First-principles data

When one Ru adatom on the Cu(111) surface biaxially compressed by 1.5% is calculated with r²SCAN+rVV10, the d_min(adatom–Cu) at the saddle point of the lowest-energy hopping path is 2.41 Å, the hTS of the easiest hop (zero at the clean surface's outermost atom) is 1.91 Å, the net atomic charge from Bader analysis at the saddle of the easiest hop is 0.12 e and the magnitude of the Hirshfeld atomic spin population N↑ − N↓ of the adatom at the easiest hop's saddle point is 2.61 Bohr magnetons.